Relaxed structures from a DFT study of La on Zr's site next to interstitial H in ZrSiO4 (I41/amd)

They can include metastable forms, forms that only their symmetry keeps from distorting, and reference structures, such as a clean host or a free molecule. Many lattices were held, and may come from another functional. Learned potentials proposed many of the starting structures, and made any amorphous part.

A supercell with the defect (1 H, 1 La, 120 O, 30 Si and 29 Zr atoms, charge -1, net moment 1 μB), relaxed in HSE06:
181
Lattice="-9.9342 3.3114 -8.982 3.3114 9.9342 8.982 9.9342 -3.3114 -8.982" pbc="T T T"
O -0.034 0.628 -16.843
Si -0.02 1.77 -15.715
H 1.34 -0.311 -14.909
O 1.198 1.563 -14.635
O -1.224 1.715 -14.628
Zr -3.314 1.656 -14.213
O 3.378 -0.404 -13.752
O 0.003 3.76 -13.16
Zr -0.009 1.688 -12.692
O -4.516 1.66 -12.298
O -2.086 1.674 -12.31
O 2.092 1.652 -12.309
O 2.078 4.923 -11.663
Zr 6.626 -1.656 -11.232
Si 3.313 1.645 -11.237
Si -3.293 1.664 -11.224
Zr 0 4.987 -11.227
O 0.016 0.452 -10.774
O -6.585 2.865 -10.823
O 0.007 2.885 -10.804
O 3.305 6.981 -10.332
O 3.319 0.42 -10.167
O -3.259 2.889 -10.161
O 3.311 2.854 -10.155
Si 6.625 1.645 -9.734
Si 0.026 1.674 -9.716
Zr 3.315 4.936 -9.747
Zr -3.314 4.965 -9.732
O 5.402 -1.67 -9.304
O 7.831 -1.641 -9.325
O 5.412 4.927 -9.332
O -5.409 4.975 -9.31
O -1.217 4.982 -9.311
O 1.214 4.972 -9.319
O 5.408 1.627 -8.661
O -1.181 1.679 -8.638
O 1.245 1.66 -8.649
O 1.009 8.281 -8.612
La 3.301 8.27 -8.266
Si 6.624 -1.662 -8.233
Zr 3.329 1.605 -8.241
Zr -3.258 1.661 -8.216
Si -6.631 4.996 -8.232
Si 0.002 4.974 -8.235
O 3.324 -0.469 -7.825
O 3.309 3.615 -7.78
O -3.289 3.758 -7.816
O 3.335 5.996 -7.844
O -3.325 6.185 -7.813
O 6.63 -0.447 -7.155
O 6.611 3.688 -7.176
O 0.02 3.756 -7.162
O -6.647 6.231 -7.172
O -6.627 3.824 -7.125
O 6.634 6.092 -7.132
O -0.022 6.181 -7.145
Zr 6.624 1.641 -6.73
Zr 0.039 1.667 -6.731
Si 3.311 4.843 -6.729
Si -3.303 4.968 -6.738
Zr -0.072 8.276 -6.736
O -4.409 1.617 -6.336
O 2.11 1.609 -6.304
O 4.545 1.604 -6.306
O -2.008 1.668 -6.285
O 8.706 1.696 -6.304
O -4.561 8.268 -6.306
O -2.132 8.275 -6.317
O 1.974 8.236 -6.166
O 4.507 8.654 -6.031
O -4.515 4.982 -5.656
O -2.089 4.959 -5.659
O 8.725 4.97 -5.651
O 2.094 4.925 -5.65
O 4.519 4.908 -5.645
Zr -6.588 4.97 -5.25
Zr 6.618 4.975 -5.254
Si 3.328 1.627 -5.234
Si -3.245 1.653 -5.234
Si 9.927 1.683 -5.238
Zr -0.001 4.969 -5.239
Si -3.341 8.269 -5.234
Si 3.146 8.316 -5.1
O 0.018 0.443 -4.813
O 6.628 0.435 -4.813
O 0.032 2.883 -4.827
O 6.616 2.872 -4.818
O 6.624 7.049 -4.786
O -6.649 7.058 -4.836
O -0.068 7.051 -4.801
O -0.038 9.502 -4.8
O 3.319 0.42 -4.151
O -3.3 2.873 -4.159
O 3.326 2.851 -4.163
O -3.311 7.053 -4.16
O -3.331 9.487 -4.164
O 9.932 2.884 -4.148
O 3.331 7.054 -4.135
O 3.159 9.528 -4.046
Zr 9.922 4.977 -3.75
Si 0.013 1.668 -3.746
Si 6.624 1.658 -3.742
Zr 3.31 4.942 -3.741
Zr -3.307 4.961 -3.74
Si -6.634 8.267 -3.748
Si -0.025 8.275 -3.734
Si 6.628 8.282 -3.737
O -5.396 4.986 -3.323
O -1.219 4.955 -3.324
O 1.215 4.984 -3.323
O 5.385 4.96 -3.332
O 7.824 4.961 -3.32
O 5.409 1.647 -2.662
O -1.216 1.707 -2.683
O 1.234 1.694 -2.678
O 7.844 1.663 -2.668
O -5.405 8.226 -2.687
O 1.202 8.245 -2.663
O -1.233 8.293 -2.65
O 5.394 8.304 -2.668
O 7.839 8.259 -2.646
Si 6.597 4.961 -2.255
Zr 3.315 1.641 -2.241
Si -0.003 4.977 -2.248
Zr -3.322 8.27 -2.243
Zr 3.306 8.284 -2.194
O -3.32 3.744 -1.833
O 3.297 3.752 -1.831
O 9.886 3.757 -1.835
O -3.299 6.172 -1.829
O 3.303 6.187 -1.824
O 9.882 6.186 -1.836
O -3.276 10.367 -1.846
O 6.575 3.741 -1.181
O 0.002 3.764 -1.169
O -0.016 6.2 -1.178
O 6.568 6.184 -1.185
O 0.064 10.367 -1.188
Zr 0.002 1.678 -0.773
Si 3.284 4.97 -0.753
Si 9.805 4.972 -0.758
Zr -0.013 8.296 -0.753
Zr 6.629 8.261 -0.757
Si -3.196 11.581 -0.76
O 2.097 1.674 -0.344
O -2.097 8.263 -0.333
O 2.097 8.278 -0.325
O 4.529 8.279 -0.322
O -1.931 11.58 0.243
O -2.094 4.955 0.323
O 2.07 4.995 0.321
O 4.494 4.97 0.328
O 8.57 4.968 0.29
O -4.34 11.584 0.358
Zr -0.013 5.017 0.742
Zr 6.557 4.958 0.746
Si -3.315 8.234 0.748
Si 3.312 8.286 0.756
O 0.026 3.012 1.225
O 6.611 7.042 1.165
O -0.019 7.084 1.161
O 0.026 9.499 1.153
O 3.309 7.069 1.827
O 9.923 7.063 1.838
O 3.319 9.504 1.824
Zr 3.283 4.979 2.25
Si -0.003 8.297 2.241
Si 6.626 8.256 2.241
Zr -3.211 11.577 2.23
O 1.212 5.025 2.676
O 1.219 8.287 3.304
O 5.408 8.27 3.306
O 7.84 8.266 3.324
Zr 3.311 8.284 3.728
O 3.307 6.182 4.166
O 0.044 10.378 4.835
Zr 6.627 8.267 5.237
O 2.08 8.276 5.598
O 4.537 8.274 5.6
Si 3.308 8.274 6.662
O 3.303 9.565 7.634
